Computed values

We ran r2SCAN+rVV10 on WO2Cl2 (space group Fmm2, orthorhombic) and found that its electron density-of-states effective mass is 3.98 m_0, its minimum directional electron effective mass is 0.88 m_0, its electron effective mass in the heaviest direction is 5.92 m_0, its splitting between the lowest and next conduction bands at the conduction band minimum is 0.03 eV, its valence-band DOS effective mass is 5.93 m_0 and its mh* along the lightest direction is 1.10 m_0.
When Na4AuPbSb (space group R3m) is calculated with r2SCAN, the calculated band-gap energy is 0.0 eV.
When the yttrium bismuth copper sulfide YBiCu2S4 (space group P3m1, trigonal) is calculated with r2SCAN, of the electrons alone, at long wavelengths, the RI is 3.333 and the optical anisotropy Δn is 0.385.
We ran r2SCAN+rVV10 on NaGeNbO5 (space group P2_1/c, monoclinic) and found that its net magnetic moment μ is 0.0 Bohr magnetons per atom.
We ran HSE06 on Bi(TeO3)F (space group P2_1/m, monoclinic) and found that its calculated smallest valence-to-conduction band separation at the same k-point is 4.60 eV.
When Sc2PbC MAX phase is calculated with r2SCAN+rVV10, the atomic volume is 19 Å³ per atom.
When KYO2 (space group R-3m) is calculated with DD-r2SCANH with spin-orbit coupling, the calculated band-gap energy is 7.1 eV.
We ran Boltzmann equation in PET-MAD, on a structure that the potential relaxed and DFT didn't on the potassium strontium lanthanum fluoride KSrLaF6 (space group I4mm, tetragonal) (temperature: 300) and found that its orientationally averaged κph at T = 300 K from the BTE with MLIP force constants is 2.59 W/m-K, its lattice thermal conductivity along the most conductive direction at 300 K from the Boltzmann transport equation with a machine-learned potential is 3.29 W/m-K, its LTC in the most thermally resistive direction at 300 K from the phonon Boltzmann equation with MLIP force constants is 1.20 W/m-K, its ratio of maximum to minimum directional lattice thermal conductivity at 300 K from the Boltzmann transport equation with a machine learning interatomic potential is 2.75, its mean phonon thermal conductivity κph at 300 K for isotopically pure material (Boltzmann transport, machine-learned force field) is 2.59 W/m-K and its mean relative phonon linewidth at 300 K (BTE, machine-learning potential) is 4.6 %.